Simulation summary

Formula; Case; Functional; Remark; Initial-state ΔBE(O 1s) vs. the O mean in the defect-free film [eV]; Initial-state O 1s core-level shift (CLS) from the same atom's binding energy in the pristine structure [eV]
InGaZnO4 in the amorphous phase; "O atom (bonded to 2 Ga and 1 Zn; 2.66 Å from the defect) at interstitial H (charge -1; as H on metal; nearest metals Zn at 1.6 Å, In at 2.0 Å, Zn at 2.5 Å, Zn at 2.5 Å and Ga at 3.0 Å)"; r2SCAN; "not checked against measurements; a learned potential made the glass; usually not the lowest form at this charge; without the cell's charged background, about 0.2 eV higher per unit of positive charge; with the core hole its sign may differ"; 0.31; -0.23